1. IrNiScZr (space group No. 216): r²SCAN imaginary part of the dielectric constant due to interband transitions at 3 eV 11, imaginary part of the dielectric constant due to interband transitions at 5 eV 11